Computed values

When beta1-Cu₃Al is calculated with MACE-MPA-0 (machine-learned potential), the lowest optical phonon frequency at Γ (imaginary shown as negative) is 151.5 cm^-1.

When BiSb₃P₄Te₄ (P1) is calculated with rVV10, the heat of formation is 0.11 eV atom⁻¹.

When NaGeO₆I (P312) (under biaxial strain of -1% in the (0001) plane) is calculated with HSE06, the volume is 12.5 Å^3/atom.

When TaW₃Se₇Te (P3m1) is calculated with SCAN (remark: doubtful: it includes the strain energy of another functional's geometry), the heat of formation is -0.52 eV atom⁻¹.